Simulation summary

Task: estimate the r2SCAN+rVV10 result for Li<sub>2</sub>TlPuCl<sub>8</sub> (Cmmm).
Answer: mean electron mass 0.61 m_e

Task: estimate the DFT (r2SCAN) result for HP-KB<sub>3</sub>O<sub>5</sub> (C2/c).
Answer: mean Bader basin volume (K) 19.6 Å³, mean Bader basin volume (B) 1.3 Å³ and mean Bader basin volume (O) 13.9 Å³

Task: estimate the DFT (r2SCAN) result for cubic KSbO<sub>3</sub>.
Answer: nearest neighbours (Sb–O) 1.97 Å and nearest neighbours (K–O) 2.63 Å

Q: What does DFT (r2SCAN) give for Tl<sub>2</sub>TiCl<sub>2</sub>F<sub>4</sub> (C2/m)?
A: The energy of formation is -2.5 eV/atom.